HSE06 hybrid DFT gives IrRb3F7 in Cm a calculated direct gap Eg^dir of 2.26 eV.

HSE06 hybrid DFT gives NaLaOsO6 in P312 a calculated direct gap Eg^dir of 2.21 eV, a calculated band gap including spin-orbit coupling of 2.12 eV and a calculated min. direct gap (incl. SOC) of 2.15 eV.

HSE06 hybrid DFT gives IrMgAgF6 in P-31c a calculated direct gap Eg^dir of 4.05 eV, a calculated band gap including spin-orbit coupling of 3.70 eV and a calculated min. direct gap (incl. SOC) of 3.70 eV.

r²SCAN+rVV10 gives C5H7N3 in P212121 a calculated direct gap Eg^dir of 3.59 eV.